DFT results

Li2InGaSe2Te2 in Aem2 by r²SCAN → E − E(C2 ordering) 38.63 meV per atom